Calculated properties

anatase TiO2 (001), hydroxylated with 4.7 terminal OH per nm², at a HF coverage of 6.2 per nm², surface unit cell of 1.28 nm² by r²SCAN+rVV10 (remark: a rebuilt layer, which a real surface needn't reach) -> avg. Bader partial charge, added H on 1 O 0.63 e, average H-O distance for added H with 1 bonded O neighbors 0.986 Å
protolytic elimination of H2 from SiH3N(CH3)2 + HCl to form SiH2ClN(CH3)2 in the gas phase by PW6B95-D3(BJ)//ωB97X-D3(BJ) -> enthalpy of reaction at 298 K -103.4 kJ/mol
Cl-terminated Si(001)-(2×1) with one subsurface C atom directly below the reaction site, reaction H2(g) + Cl* → H* + HCl(g) (exchange with a surface group; the two bonds swap partners) at a surface Si atom, surface cell area 2.36 nm² by RPBE//r²SCAN+rVV10 (remark: not checked against measurements) -> ΔE_ads before reaction (negative if bound) 0.01 eV, overall reaction energy, from separated reactants to separated products 0.39 eV, energy of the adsorbed products relative to the separated reactants, before desorption 0.42 eV, desorption energy E_des (gaseous product) -0.03 eV
hydroxylated monoclinic HfO2 (001) facet with 7.6 μ-OH groups per nm², surface O atom (bonded to H and 2 Hf; accepting an H bond from O, donating an H bond to O; 0.2 Å below the adsorbate-free surface's top heavy atom) beside reacted acetylacetone (enol) (split into C5H7O2 (on Hf) and H (on O)), at a coverage of 0.95/nm² by r²SCAN ΔSCF on r²SCAN+rVV10 geometries (remark: its lab check passed, but had no case like this; other products may be lower) -> BE(O 1s) relative to E_vac of the surface prior to adsorption (single-line experimental calibration) 536.29 eV, O 1s BE shift from the substrate signal 0.99 eV, initial-state contribution to the substrate-referenced oxygen 1s binding-energy shift 0.26 eV, screening component of the substrate-referenced oxygen 1s binding-energy shift 0.73 eV